| formula | symmetry | case | theory | result |
|---|---|---|---|---|
| Ba3GeO | No. 167 | - | r2SCAN+rVV10 | formation energy -1.6 eV/atom |
| YSc2Ru5Si | No. 166 | - | r²SCAN | density 8.00 g/cm³; energy above competing phases 74 meV/atom; cohesive energy 5.87 eV/atom; states at Fermi level 0.69 per eV per atom |
| Cs4Li4Cu2Ga2Se5S3 | No. 1 | - | r²SCAN | shear modulus 17 GPa; Young's modulus 42 GPa |
| Rb2Cu3AlS4 | No. 72 | - | r2SCAN+rVV10 | volume 20 Å³/atom |
| Sc2GeS4 | No. 227 | - | r²SCAN | formation energy -1.6 eV/atom |
| YHfAu5 | P4/nmm | - | r²SCAN | formation energy -0.6 eV/atom |
| Ru3GaGeAs | No. 38 | - | r²SCAN | bulk modulus 229 GPa |
| Be2SiC2 | No. 137 | - | DD-r2SCANH | excess of the least direct gap over the band gap by DD-r2SCANH 0.21 eV |
| Zn2Ga4Se5S3 | No. 4 | - | r²SCAN | density 4.68 g/cm³; energy above competing phases 16 meV/atom; cohesive energy 3.36 eV/atom |
| LaAlN2 | No. 129 | - | HSE | calculated least direct gap 1.44 eV |
| K12SiTe3F10 | No. 65 | - | HSE | formation energy -2.4 eV/atom |
| ScTi2Ru4Bi | I4/mmm | (321) surface | GGA-PBEsol | surface energy 2.1 J/m2 |